Simulation summary

formula & symmetry & system & functional & remark & ¹⁷⁷Hf HFC principal value A_ii (lowest in magnitude) [MHz] & hafnium-177 hyperfine interaction tensor eigenvalue with the middle absolute value [MHz] & ¹⁷⁷Hf HFC principal value A_ii (greatest in magnitude) [MHz] \\
\hline
HfSiO4 & I41/amd & Al on Si's site next to N on O's site, charge +3, spin 1/2, about C1 symmetry, nucleus: Hf with 8 O at 2.00 to 2.41 Å, 3.29 Å from the atom with the most spin & HSE & the isotropic part lacks core polarization & 18.2 & 18.5 & 27.3 \\
monoclinic HfO2 & P21/c & S on O's site next to W on Hf's site, charge +1, spin 1/2, on the O site with 4 Hf at a mean 2.20 Å, about C1 symmetry, nucleus: Hf with 7 O at 2.03 to 2.24 Å, 3.23 Å from the atom with the most spin & HSE & hardly checked against measurements for such a metal; the isotropic part lacks core polarization & 9.12 & 9.56 & 10.9 \\
sapphire (Al2O3) & - & La incorporated on the Al sublattice complexed with Hf incorporated on the Al sublattice, charge +2, spin 1/2, about C1 symmetry, nucleus: Hf with 6 O at 1.99 to 2.08 Å, part of the defect, 5.39 Å from the atom with the most spin & HSE & the isotropic part lacks core polarization & -0.24 & -0.29 & -0.31 \\
ordered Hf0.5Zr0.5O2 & Pc & C incorporated on the O sublattice complexed with Al incorporated on the Hf sublattice, polar orthorhombic phase, Hf and Zr in alternate (001) planes, charge 0, spin 1/2, on the O site with 2 Hf and 1 Zr at a mean 2.11 Å, about C1 symmetry, nucleus: Hf with 7 O at 2.09 to 2.28 Å, 3.11 Å from the atom with the most spin & HSE & the isotropic part lacks core polarization & 21.8 & 21.9 & 25.3 \\